Computed values

1. S diffusion along the Σ9 (221)[1-10] STGB in fcc Ag: r2SCAN meta-GGA (remark: this method missed its lab check) relative stability of substitutional S (energy above the lowest-energy S state there) 0.00 eV, energy of the S_Ag–v_Ag pair above the most favourable S configuration there 0.29 eV, ΔE_int for S (interstitial or interstitialcy, relative to the most stable S state there) 0.18 eV
2. S diffusion in bulk Cu: RPBE (remark: the same calculation in r2SCAN missed its lab check) relative stability of substitutional S (energy above the lowest-energy S state there) 0.00 eV, energy of the S_Cu–v_Cu pair above the most favourable S configuration there 0.64 eV